First-principles data

formula  symmetry  system  functional  remark  result
V2AlC  P6_3/mmc, No. 194  Au at an interstitial site (Au(i))  RPBE on r2SCAN geometries  not checked against measurements  solution energy of Au relative to bulk Au 2.89 eV
amorphous Ga-Zn-O with Ga:Zn = 1:5  -  Ga atom (bonded to 4 O; to 5 O without the defect; 3.33 Å from the defect) at interstitial H (charge -1; as a hydroxyl; nearest metals Zn at 2.5 Å, Zn at 2.6 Å, Zn at 2.7 Å, Zn at 2.8 Å and Zn at 2.9 Å)  LAK on r2SCAN geometries  such values missed their lab check; a learned potential made the glass; metals trap two of the electrons, and in HSE06 such forms are almost never as stable as charge +1; includes a lasting rearrangement of the glass  ⁷¹Ga quadrupole coupling constant (C_Q) 19.6 MHz
AlSb:Cd (F-43m, N_Cd = 5.4×10²⁰ cm⁻³, 3.12% of Al sites)  -  ordered neutral dopants, r2SCAN+rVV10 lattice parameters of the pristine host, spin-orbit coupling neglected  LAK on r2SCAN geometries  not checked against measurements  εv − εF for the undoped host with a jellium background at matched hole concentration 0.180 eV
the reaction Si3H8* → SiH3SiH2SiH2* + H* on Si-terminated TaSi2(10-12) precovered with 7.9 CH3O per nm²  -  1.53 nm² cell  RPBE//rev-vdW-DF2  the layer has a lower arrangement that the search missed; the surface itself rearranges; counts from the reactant's rearranged layer; the top may be too high, as its layer is in a higher form than the reactant's; the search may have missed a lower arrangement of the layer; may include a further rebuilding of the surface; getting through the layer probably has a higher barrier  apparent activation energy relative to the gas-phase reactant 2.54 eV
alpha-GaN  -  W at an interstitial site (W(i)), charge +1, spin 1/2, about Cs symmetry, nucleus: Ga with 4 N at 1.88 to 1.96 Å, 3.51 Å from the atom with the most spin  DD-PBE0 on HSE06 geometries  -  ⁶⁹Ga quadrupolar coupling constant CQ 15.7 MHz; Voronoi atomic spin population ρ 0.005 electrons
rearranged amorphous Si3N4 with F and NH  -  one impact of a neutral 15 eV Ar atom, at the instant of maximum force on the projectile, normal incidence onto a 0 K slab, aimed 0.1 Å from the highest Si, flight line 0.69 Å from F (0.6 Å above the top) and 0.10 Å from Si (0.8 Å below the top)  r2SCAN+rVV10 on r2SCAN geometries  not checked against measurements; one trajectory, not a mean; a learned potential made the glass  potential energy referenced to the undisturbed surface and a distant projectile 4.89 eV
amorphous In-Ga-Zn oxide (In:Ga:Zn = 10:1:1)  -  O atom (neighbours In at 2.11 Å (which has 5 O), In at 2.15 Å (6 O), In at 2.23 Å (4 O), In at 2.38 Å (6 O); 1.89 Å from the defect) at an O vacancy (charge 0; the missing O was bonded to 3 In; nearest metals In at 2.1 Å, In at 2.2 Å, In at 2.8 Å, In at 3.6 Å and In at 3.6 Å)  r2SCAN with a full core hole  such values missed their lab check; a learned potential made the glass; it may ionize in a larger cell; includes a lasting rearrangement of the glass  ΔE_onset (O K-edge XAS, relative to the same atom without the defect) -0.41 eV; O K-edge XAS centroid shift vs. the same atom in the defect-free structure -0.04 eV
SrO-terminated tetragonal SrTiO3(001), hydroxylated and reconstructed, with bridging OH (two Sr each) and lattice OH, and F in place of 3.3 OH per nm²  -  1.21 nm² slab cell  HSE06//r2SCAN+rVV10  -  shift of the vacuum level from the unmodified surface, relative to the potential deep in the slab 1.18 eV
H-passivated 4H-SiC(0001) with one H per top-layer Si atom  -  band of the antisymmetric N-C stretch of CH3 bonded to N (mixed with the rock of CH3 bonded to N; 2 modes per cell) at the reacting site after the step Si-H* + Hf(NMe2)4 → Si-Hf(NMe2)3* + HNMe2, 1.0 nm² per periodic cell  r2SCAN+rVV10  the product may have lower forms  mean harmonic wavenumber weighted by IR intensity 1158 cm^-1
the third intermediate in the aqueous cleavage of the Si-N bond of Si(NH2)3-N(SiH3)2 (a cluster model of silicon nitride) by H2O2 (keeping its O-O bond)  -  3 further explicit waters, etchant at 1 mol/L, associative path; at this point: adduct  ωB97M-V/SMD//B3LYP-D4  -  Si-N WBO (bond to leaving group) 0.60; intrinsic atomic orbital partial charge on the central silicon atom 1.68 e; intrinsic atomic orbital (IAO) charge of the departing nitrogen -1.32 e
Si–Si backbond rupture by NH2O⁻ in an aqueous medium at a Si(111) site modeled as a SiF-Si corner of a Si10 cage with H termination  -  3 extra explicit H2O, [etchant] = 1 M, associative pathway  ωB97M-V/SMD//B3LYP-D4  this method missed its lab check  G_rel of the product complex (25 °C, reference: infinitely separated reactants) -120.0 kJ/mol
Ru  P63/mmc  cleavage through a sheet of Ta on Ru sites in the (0001) plane, 5.26 Ta per nm² or 1 per 3 primitive cells of the plane, neutral cell, cut between atomic planes 2.13 Å apart  RPBE on rescaled r2SCAN geometries  not checked against measurements  energy per unit cross-sectional area to cleave into two relaxed surfaces 4.69 J/m^2
amorphous Ga-Zn-O with Ga:Zn = 5:1  -  Zn atom (bonded to 3 O at 1.88 to 1.92 Å), pristine, quenched model 4  r2SCAN with semicore states  such values missed their lab check; a learned potential made the glass  ⁶⁷Zn quadrupole coupling constant (C_Q) 50.7 MHz
ZrSiO4  I4_1/amd, No. 141  O vacancy next to H at an interstitial site (V(O)–H(i)), charge +1, Cs symmetry, local vibrational mode: the 2nd highest of 2, a bend or wag of H across its bond to Si, in a phonon gap  r2SCAN meta-GGA  its lab check passed, but had no case like this; the H fills the vacancy  harmonic vibrational frequency 782 cm^-1
amorphous In-Ga-Zn-O (In:Ga:Zn = 2:1:3)  -  O atom (neighbours Zn at 2.06 Å (which has 4 O), Zn at 2.13 Å (5 O), In at 2.14 Å (5 O), In at 2.16 Å (6 O)), quenched structure 4, no defects, broadening of 1 eV, energy axis shifted so the ZnO peak matches experiment  r2SCAN with a full core hole  not checked against measurements; a learned potential made the glass  maximum cross-section σ_max of the 1st of 3 O K-edge absorption peaks 0.98 Mb; O K-edge XANES peak height (absolute cross section, 2nd of 3 peaks) 0.66 Mb; peak absorption cross section σ_peak at the oxygen K edge (3rd peak out of 3) 0.48 Mb
monoclinic ZrO2  -  Cu substituting for Zr (Cu(Zr)), M_tot = 0 μ_B at q = -1, M_tot = 1 μ_B at q = -2  DD-r2SCAN  the spin is unsure; the host also self-traps holes; such barriers missed their lab check, and real ones can be far lower  classical hole capture barrier at charge -2 from the configuration coordinate diagram 0.07 eV; Marcus barrier for hole capture in charge state -2 0.05 eV